Task: estimate the DFT-HSE06 result for PbSr3S4 (Pm-3m).
Answer: calculated E_g 1.84 eV

Q: What does DFT-PBEsol give for PbZnCu2Se4 (I-42m)?
A: The calculated E_g is 0.00 eV.